| Formula | Case | Functional | Remark | Relaxed d_min(vac–Sc) [Å] | Relaxed d_min(vac–Pt) [Å] | Relaxed d_min(vac–N) [Å] | Relaxed d_min(vac–Al) [Å] |
|---|---|---|---|---|---|---|---|
| short-circuited Pt(111)/wurtzite Al0.67Sc0.33N(0001)/Pt(111) capacitor | 8 cation planes thick, ordered alloy with zigzag chains of the rarer cation, fcc Pt strained to fit the film, abrupt single-domain model, polarized from bottom to top, with one N vacancy in the outermost layer at the bottom interface, one per 55 Å², neutral cell | r2SCAN+rVV10 | not checked against measurements | 2.20 | 1.39 | 2.84 | 1.84 |